In2BNP2 [Cm]; HSE06; V/N 16.9 Å³ per atom
Ti7MnGe4 [C2/m], +1.6% biaxial strain in the (001) plane; HSE06; V/N 15.7 Å³ per atom
Hg2Be3S3Te2 [R3m]; HSE06; heat of formation -0.45 eV atom⁻¹
ScIn3Se6 [R3], on the lattice of ScIn3S6; HSE06; computed Eg 1.84 eV